Computed values

At the HSE level, the rhombohedral Mg₂Pb₂S₅Sn (112̄0) surface [R3̄m] (3.9 Å thick film) shows an electron affinity of 2.78 eV.

At the LDA level, the tetragonal AuCuNi₂ (100) surface [I4̄m2] (7.3 Å thick film) (remark: doubtful: it includes the strain energy of another functional's geometry) shows a γ_surf of 2.51 J/m2.

According to PET-OMat-S (machine-learned potential), TiV2Cr [P4/mmm] (remark: doubtful: the cell is unstable against strain in DFT) has a compression modulus of 156 GPa.

According to GGA-PBEsol, tetragonal Ir₂NiO₆ [P4₂/mnm] has a compression modulus of 250 GPa.